DFT results

Q: What does DFT (PBE) give for BaSrHf2O6 (Fm-3m)?
A: The lowest zone-centre optic mode frequency (negative when imaginary) is -114.7 1/cm.

Task: estimate the SevenNet-0 (machine-learned potential) result for orthorhombic IrTaO4 (Pmn2_1).
Answer: lowest zone-centre optic mode frequency (negative when imaginary) 53.00 1/cm

Task: estimate the DFT (LDA) result for a two-dimensional crystal of PbCdO2.
Answer: lowest zone-centre optic mode frequency (negative when imaginary) 107.0 1/cm

Q: What does DFT (r2SCAN) give for monoclinic Al4PAs3 (Cm)?
A: The lowest zone-centre optic mode frequency (negative when imaginary) is 80.96 1/cm.

Task: estimate the EAM (force field) result for orthorhombic MoW (Cmmm) (+1.5% axial strain in the [001] direction).
Answer: lowest zone-centre optic mode frequency (negative when imaginary) 143.1 1/cm

Q: What does MACE-MPA-0 (machine-learned potential) give for a sheet of CdO (on the lattice of SnO)?
A: The lowest zone-centre optic mode frequency (negative when imaginary) is 78.09 1/cm.

Q: What does SevenNet-0 (machine-learned potential) give for tetragonal TiZrCa2O6 (P4mm)?
A: The lowest zone-centre optic mode frequency (negative when imaginary) is 89.75 1/cm.

Q: What does vdW-DF-C09 give for orthorhombic MgCl2 (magnesium chloride) (Pnnm)?
A: The lowest zone-centre optic mode frequency (negative when imaginary) is 90.53 1/cm.

Q: What does PET-OMAD-S (machine-learned potential) give for cubic Rh3YC (Pm-3m) (+3% axial strain in the [111] direction)?
A: The lowest zone-centre optic mode frequency (negative when imaginary) is 115.1 1/cm.

Q: What does PET-OMat-S (machine-learned potential) give for TaNbC2 (P-6)?
A: The lowest zone-centre optic mode frequency (negative when imaginary) is 124.9 1/cm.

Task: estimate the MACE-MPA-0+D3(BJ) (machine-learned potential) result for trigonal selenium (P3_221) (biaxially strained by -2.4% in the (0001) plane) (remark: doubtful: it relaxed to a cell whose proportions differ from the given one's by over 8%).
Answer: lowest zone-centre optic mode frequency (negative when imaginary) 86.94 1/cm

Task: estimate the PET-OMAD-S+D3(BJ) (machine-learned potential) result for trigonal In3SbPAs (P3m1).
Answer: lowest zone-centre optic mode frequency (negative when imaginary) 29.40 1/cm

Task: estimate the vdW-DF-cx result for orthorhombic InOBr (indium oxybromide) (Pmmn).
Answer: lowest zone-centre optic mode frequency (negative when imaginary) 46.83 1/cm

Task: estimate the DFT (PBEsol) result for hexagonal CuCaP (P6_3/mmc) (+3% axial strain in the [0001] direction).
Answer: lowest zone-centre optic mode frequency (negative when imaginary) 95.11 1/cm

Q: What does DFT (PBE) give for anatase titanium dioxide (biaxially strained by +1.5% in the (001) plane)?
A: The lowest zone-centre optic mode frequency (negative when imaginary) is 64.87 1/cm, the mean high-frequency relative permittivity is 6.710, the isotropically averaged refractive index n(λ → ∞) is 2.590 and the refractive index difference ne − no is -0.087.
In the lab, unstrained TiO2 (anatase, I41/amd) shows an electronic permittivity of 6.25 (at 600 nm), a refractive index of 2.554 (at 589 nm) and a size of the birefringence of 0.073 (at 589 nm).

Q: What does DFT (LDA) give for CuAu-ordered AlGaAs2 (uniaxial ε_[001] = +2%, ε⊥ = 0)?
A: The lowest zone-centre optic mode frequency (negative when imaginary) is 87.84 1/cm.